Computed values

- zinc oxide in F-43m: PET-OMAD-S (machine-learned potential) G_Hill 38.53 GPa, VRH-averaged elastic modulus E 106.1 GPa, single-crystal elastic constant C11 169.4 GPa, single-crystal elastic constant C12 129.8 GPa, single-crystal elastic constant C44 59.95 GPa, polycrystalline Poisson's ratio ν (Hill average) 0.376 [lab value: ZnO (hexagonal, P63mc): Young's modulus = 122 GPa (polycrystal, 293 K); ZnO (wurtzite, P63mc): Poisson's ratio = 0.357 (single crystal, 293 K, Hill average from single-crystal constants, ultrasonic pulse); ZnO (zincite, P63mc): shear modulus = 46.3 GPa (298 K, isotropic average, constant electric field)]
- Al5N2PSbAs in Cm: PET-MAD-S 1.6 (machine-learned potential) G_Hill 45.52 GPa, VRH-averaged elastic modulus E 116.1 GPa, polycrystalline Poisson's ratio ν (Hill average) 0.275, longitudinal wave velocity of the polycrystalline aggregate 6.161 km s⁻¹, transverse elastic wave velocity in the polycrystal 3.431 km s⁻¹, Debye temperature (elastic) 444.4 K
- BaBi2ZrO6 in R-3: PBEsol G_Hill 32.33 GPa, VRH-averaged elastic modulus E 83.45 GPa, single-crystal elastic constant C11 124.5 GPa, single-crystal elastic constant C12 66.75 GPa, single-crystal elastic constant C13 29.69 GPa
- Ta3Mo5 in Im-3m: PET-OMat-S (machine-learned potential) G_Hill 77.14 GPa, VRH-averaged elastic modulus E 208.1 GPa, single-crystal elastic constant C11 372.1 GPa, single-crystal elastic constant C12 158.6 GPa, single-crystal elastic constant C44 61.93 GPa, polycrystalline Poisson's ratio ν (Hill average) 0.349
- Al3As2Sb in I-4m2: PET-OMAD-S (machine-learned potential) G_Hill 32.38 GPa, VRH-averaged elastic modulus E 82.43 GPa, single-crystal elastic constant C11 109.1 GPa, single-crystal elastic constant C12 26.32 GPa, single-crystal elastic constant C13 46.33 GPa, single-crystal elastic constant C33 87.72 GPa
- SnZnSeTe in Pm: PBEsol G_Hill 16.17 GPa, VRH-averaged elastic modulus E 39.11 GPa, polycrystalline Poisson's ratio ν (Hill average) 0.210, longitudinal wave velocity of the polycrystalline aggregate 2.761 km s⁻¹, transverse elastic wave velocity in the polycrystal 1.673 km s⁻¹, Debye temperature (elastic) 181.1 K
- MgCd2Zn5O8 in P3m1: PET-OMat-S+D3(BJ) (machine-learned potential) G_Hill 34.23 GPa, VRH-averaged elastic modulus E 93.71 GPa, single-crystal elastic constant C11 161.0 GPa, single-crystal elastic constant C12 94.72 GPa, single-crystal elastic constant C13 90.80 GPa, single-crystal elastic constant C33 202.2 GPa
- CdHg2S3 in Imm2: PBEsol G_Hill 16.29 GPa, VRH-averaged elastic modulus E 44.85 GPa, polycrystalline Poisson's ratio ν (Hill average) 0.377, longitudinal wave velocity of the polycrystalline aggregate 3.502 km s⁻¹, transverse elastic wave velocity in the polycrystal 1.558 km s⁻¹, Debye temperature (elastic) 178.6 K